{"compound": "adsorbate-free Si(001)-(2x1)", "system": "band of the Si-N stretch of NH2 bonded to Si (mixed with the motion of the slab's own bonds; one mode per cell) at the reacting site after the step NH3(g) → NH2* + H* (at the two atoms of one dimer (bare Si and bare Si)), cell area 2.4 nm²", "method": "r2SCAN+rVV10", "remark": "not checked against measurements; this method's intensities are noisy on Si and Ge, and weak ones by twofold or more; the product may have lower forms", "IR intensity per cell with the field normal to the surface [km/mol]": 13}
{"compound": "low-cristobalite SiO2(101) (single-silanol coverage: 4.9 nm⁻²)", "system": "band of the antisymmetric C-H stretch of CH3 bonded to N (the lower in wavenumber of 2 such; 5 modes per cell) at the reacting site after the step O-H* + HfCp(NMe2)3 → O-Hf(C5H5)(NMe2)2* + HNMe2, cell area 1.6 nm²", "method": "r2SCAN+rVV10", "remark": "not checked against measurements; the product may have lower forms", "IR intensity per cell with the field normal to the surface [km/mol]": 48}
{"compound": "β-Si3N4(0001) covered with NH2 (6.0 nm⁻²) and NH (6.0 nm⁻²)", "system": "band of the scissor of NH2 bonded to two Si (one mode per cell) at the reacting site after the step N-MoF5* + N2H4 → N-MoF4(NHNH2)* + HF (earlier: MoF6 binds at N-H and loses F as HF; one surface proton had also moved), cell area 1.5 nm²", "method": "r2SCAN+rVV10", "remark": "not checked against measurements; the product may have lower forms", "IR intensity per cell with the field normal to the surface [km/mol]": 40}
{"compound": "hydroxylated m-HfO2(-111) (2.3 terminal OH and 2.3 μ-OH per nm²)", "system": "band of the antisymmetric Hf-O stretch of O bonded to three Hf (mixed with the skeletal bend at Hf bonded to Cl and six O; one mode per cell) at the reacting site after the step O-H* + HfCl4 → O-HfCl3* + HCl, cell area 1.3 nm²", "method": "r2SCAN+rVV10", "remark": "not checked against measurements; the product may have lower forms", "IR intensity per cell with the field normal to the surface [km/mol]": 86}